Cu2Y3 (100) (Cmmm, orthorhombic), slab thickness = 6.6 Å
functional: LDA
work function Φ: 3.36 eV

AgCa2Y (110) (P4mm, tetragonal), slab thickness = 12.9 Å
functional: GGA-PBEsol
work function Φ: 2.96 eV

AsNpS (100) (P4/nmm, tetragonal), slab thickness = 5.7 Å
functional: PBEsol+D3(BJ)
work function Φ: 3.99 eV

Mo2Ru3W (11-20) (P-6m2, hexagonal), slab thickness = 6.9 Å
functional: GAM
work function Φ: 4.00 eV

Bi3La (100) (I4/mmm, tetragonal), slab thickness = 4.7 Å
functional: r2SCAN+SOC
work function Φ: 3.54 eV

AgAuCuSn, (010)-oriented film, ≈9-Å-thick layer with the outermost Ag substituted by Pd, indices in the ordered crystal's lattice basis
functional: GGA-PBEsol
work function Φ: 4.72 eV

SbSr2 (100) (I4/mmm, tetragonal), slab thickness = 7.4 Å
functional: LDA
work function Φ: 2.83 eV

AlPtRuZn (110) (F-43m, cubic), slab thickness = 4.2 Å
functional: r²SCAN
work function Φ: 4.76 eV

Pt3Ga, (101) film, about 9 Å thick, with Ni for the outermost Pt
functional: EV93
remark: doubtful
work function Φ: 4.21 eV

FeHf2In (110) (P4/mmm, tetragonal), slab thickness = 8.6 Å
functional: HSE
work function Φ: 4.35 eV

Al4NiRh5 (110) (P4/mmm, tetragonal), slab thickness = 6.3 Å
functional: r²SCAN
work function Φ: 4.79 eV

CN3Nb2Ti2 (110) (P4/mmm, tetragonal), slab thickness = 8.6 Å
functional: r2SCAN+D3(BJ)
work function Φ: 3.02 eV

LaNO2Sc2 (11-20) (P-3m1, trigonal), slab thickness = 4.8 Å
functional: HSE
work function Φ: 2.48 eV

MnPdTe2 (R3m, rhombohedral), freestanding sheet, 3L
functional: HSE
remark: doubtful
work function Φ: 5.19 eV

BaMg (101) (P4/mmm, tetragonal), slab thickness = 12.1 Å
functional: rMS-RPBEl
work function Φ: 2.25 eV

Hf2TiSe2Te4, neutral Ti-on-Te antisite (next to 3 Hf) in a sheet, 27-atom cell
functional: LDA
remark: doubtful
work function Φ: 4.59 eV